When TiSiC2 [P63mc] (-0.8% isotropic strain within the (11-20) plane) is calculated with GGA-PBE (remark: doubtful), the mean electronic relative permittivity is 12.72 and the long-wavelength refractive index (mean over directions) is 3.566.